Simulation summary

[r2SCAN] SrGeP2 (I-42d): effective mass of conduction electrons within the a–b plane = 0.42 m_0, effective mass of electrons along the crystallographic c axis = 0.48 m_0
[r2SCAN] BiTiRuO6 (P312): bulk modulus = 149 GPa
[r2SCAN shifted to the HSE06 gap] BaSn2O3 (Cmcm): n (E ∥ a, λ = 589 nm) = 2.60, b-axis refractive index at 589 nm = 2.34, refractive index n in the crystallographic c direction at λ = 589 nm = 2.62
[r2SCAN] Ca5Ge2P (Pbam): absorption cross section per unit volume of a small sphere in water from 400 to 700 nm = 17 μm²/μm³, absorption cross section per unit volume of a small sphere in water from 700 to 1350 nm = 7.5 μm²/μm³